Computed values

- TiN electrode on the HfO2/SiO2 bilayer (2.6 nm/0.4 nm) with 2 N at the O plane and 1 Y at the cap plane: PBE gate threshold voltage 0.142 V, common logarithm of the gate leakage current per unit area -5.01 A/cm², effective work function φ_eff 4.34 eV, ideal work of separation 6.85 J/m2